Calculated properties

Within r2SCAN + defect scattering theory, the V_Al-O_i complex in tetragonal tantalum trialuminide in I4/mmm (vacancy on the 2b Al site, D022 structure) (remark: not checked against measurements; only the initial slope, as a whole at.% may add far less; spin-orbit coupling would change it; probably only metastable against splitting into two defects) is found to have a residual resistivity in the dilute limit (averaged over directions) of 281 μΩ cm per at.%, a residual resistivity in the dilute limit (along a) of 286 μΩ cm per at.% and a residual resistivity in the dilute limit (along c) of 271 μΩ cm per at.%. Within LAK + defect scattering theory, the V_Cu-C_i complex in cubic copper in Fm-3m is found to have a residual resistivity in the dilute limit of 8.94 μΩ cm per at.%. O at a vacancy of Pt near Pt on Al's site in cubic platinum dialuminide in Fm-3m was studied in LAK + defect scattering theory (remark: not checked against measurements), where its residual resistivity in the dilute limit equals 17.4 μΩ cm per at.%. The V_Si-O_i complex in tetragonal diplatinum silicide in I4/mmm (in a hole beside the vacant site) was studied in LAK + defect scattering theory (remark: not checked against measurements), where its residual resistivity in the dilute limit (averaged over directions) equals 24.6 μΩ cm per at.%. Interstitial F next to a vacancy of Cu in CuAl2 in I4/mcm was studied in PBEsol + defect scattering theory (remark: not checked against measurements; only metastable, as the same atoms are lower as a pair), where its residual resistivity in the dilute limit (averaged over directions) equals 7.31 μΩ cm per at.%. Interstitial C next to a vacancy of Hf in HfSi2 in Cmcm was studied in PBEsol + defect scattering theory (remark: not checked against measurements), where its residual resistivity in the dilute limit (averaged over directions) equals 74.8 μΩ cm per at.%. Within RPBE + defect scattering theory, C at a vacancy of Ni near Ni on Si's site in cubic nickel disilicide in Fm-3m (remark: not checked against measurements; the real crystal may never be dilute in its defects; may depend on the cell's size) is found to have a residual resistivity in the dilute limit of 36.2 μΩ cm per at.%. The v_V-N_i complex in tetragonal vanadium trialuminide in I4/mmm (D022 structure) was studied in RPBE + defect scattering theory (remark: not checked against measurements; only the initial slope, as a whole at.% may add far less), where its residual resistivity in the dilute limit (averaged over directions) equals 162 μΩ cm per at.%.